LDA gives SnSSe (P2) a formation energy of -0.30 eV/atom.

LDA gives V2FeNi3 (P4/mmm) a magnetic moment of 0.49 μB/atom.

HSE06 predicts that ScZrTaO6 (P-31c) has a calculated smallest direct gap of 5.294 eV and a hole mass (harmonic mean over directions) of 1.095 m_e.

r2SCAN gives Sc6Co2Ru3 (Immm) a density of 6.090 g/cm³, a mean distance to the nearest neighbour of 2.688 Å, a lattice constant a of 4.487 Å, a lattice constant b of 6.275 Å, a lattice constant c of 13.38 Å and a mean distance from the Co site to its 8 nearest neighbours of 2.730 Å.

BEEF-vdW predicts that In5SnSb2AsTe (P1) (+2% equibiaxial strain in (001)) has an energy relative to the unstrained cell of 4.659 meV/atom and a mean in-plane stress, positive in tension of 1.028 GPa.

HSE06 predicts that Ca2MgAu2 (Immm) has a formation energy of -0.65 eV/atom.

SevenNet-l3i5 (machine-learned potential) gives CsRbSnF6 (P312) a bulk modulus of 15 GPa.

HSE06 gives Hf3ZrP4O2 (Amm2) (remark: doubtful: it includes the strain energy of another functional's geometry) a formation energy of -1.68 eV/atom.

r2SCAN gives Ti8NiCd3 (P4/mmm) a formation energy of -0.14 eV/atom.

HSE06 predicts that UIr3B2 (P6/mmm) (uniaxial strain ε = +1.5% along [0001]) has a magnetic moment of 0.34 μB/atom.

SOGGA gives MnAu5 (Amm2) a magnetic moment of 0.00 μB/atom.

MACE-MPA-0 (machine-learned potential) gives Co5Ir (P4/mmm) (-1.5% equibiaxial strain in (001)) a volume of 11.5 Å³/atom.